According to r²SCAN, CdSiN2 [Pna2_1, No. 33] (absolute temperature 300 K) has a third-order anharmonic force in classically sampled thermal configurations as a percent of the harmonic force of 13, a percentage of the inverse lifetime of heat-carrying phonons due to four-phonon collisions of 5 and a tunnelling contribution as a percentage of thermal conductivity of 1.
At the r2SCAN+rVV10 level, Ca2ZnSb2 [Ibam, No. 72] shows a phonon free energy at 50 K of 23 meV atom⁻¹, a phonon free energy at 100 K of 18 meV atom⁻¹, a phonon free energy at 200 K of -7 meV atom⁻¹, a phonon free energy at 298 K of -42 meV atom⁻¹, a phonon free energy at 600 K of -196 meV atom⁻¹ and a phonon free energy at 1000 K of -459 meV atom⁻¹.
According to r²SCAN, BaLa(BO3)2 [C2/c, No. 15] has a single-axis rms displacement u_rms (Ba, 0 K) of 0.043 Å, a single-axis rms displacement u_rms (La, 0 K) of 0.039 Å, a single-axis rms displacement u_rms (B, 0 K) of 0.058 Å and a single-axis rms displacement u_rms (O, 0 K) of 0.068 Å.
According to r²SCAN, magnesium iodate [P2_1, No. 4] has a nonpolar reference energy per atom above the polar state of 261 meV atom⁻¹.
At the r²SCAN level, MgZn2MoN4 [I-42m, No. 121] (remark: without LO-TO splitting) shows a maximum zone-center phonon frequency (no LO-TO splitting) of 860 cm^-1.
According to r2SCAN+rVV10, CaBi2O4 [C2/m, No. 12] has a c_V(298 K) of 0.282 kJ/(kg K).
According to r2SCAN+U, ordered inverse spinel manganese orthotitanate has a single-axis rms displacement u_rms (Mn, 298 K) of 0.083 Å, a single-axis rms displacement u_rms (Ti, 298 K) of 0.073 Å and a single-axis rms displacement u_rms (O, 298 K) of 0.080 Å.
According to r2SCAN+U, TiTaV2O6 [P1] (at 600 K) has an a-axis lattice thermal conductivity of a single 100 nm grain of 3.6 W/m-K, a lattice thermal conductivity κ_L of an individual 100 nm crystallite along the b axis of 3.8 W/m-K and a phonon thermal conductivity in the c direction inside one 100 nm grain of 4.0 W/m-K.
At the r2SCAN+SOC level, free carriers (electrons) in BaAl4O7 [Pnma, No. 62] shows a thermoelectric power at 300 K and a carrier density of 1e+18 cm⁻³ of -383 μV K⁻¹, a thermoelectric power at 300 K and a carrier density of 1e+19 cm⁻³ of -194 μV K⁻¹ and a thermoelectric power at 300 K and a carrier density of 1e+20 cm⁻³ of -60 μV K⁻¹.
According to r²SCAN, ordered Ga0.5Al0.5F3 [R-3, No. 148] (absolute temperature 300 K) has an ω at 50% κ_ph accumulation (100 nm grains) of 114 cm^-1 and an ω at 90% κ_ph accumulation (100 nm grains) of 307 cm^-1.
At the r²SCAN level, BaAu2GeS4 [C222_1, No. 20] (absolute temperature 300 K) shows a wavenumber below which vibrational modes carry 50% of the heat current of 29 cm^-1 and a wavenumber below which vibrational modes carry 90% of the heat current of 71 cm^-1.
At the r²SCAN level, HoHSe [P-6m2, No. 187] shows a maximum longitudinal piezoelectric stress coefficient of 0.32 C/m², a largest longitudinal piezoelectric modulus d of 2.4 pC/N, a highest piezoelectric d constant for shear deformation of 4.7 pC/N, a hydrostatic piezoelectric strain coefficient (magnitude) of 0.0 pC/N, a largest longitudinal open-circuit electric field per unit uniaxial stress of 20.2 mV m/N and a max. coupling kt² of 0.5 %.